DFT results

| compound | system | theory | remark | infrared band strength per cell for out-of-plane polarisation [km/mol] |
|---|---|---|---|---|
| hydroxylated (101) face of α-cristobalite SiO2 with 4.9 OH nm⁻² present as single silanols | band of the Hf-O stretch of OH bonded to Hf (mixed with the bend of OH bonded to Hf; the lower in wavenumber of 2 such; 2 modes per cell) at the reacting site before the step Hf-O-H* + ZrCl4 → Hf-O-ZrCl3* + HCl (earlier: HfCl4 binds at O-H and loses Cl as HCl, then H2O replaces the grafted group's Cl with OH, releasing HCl (three times)), 1.6 nm² surface cell | rev-vdW-DF2 | not checked against measurements | 5.2 |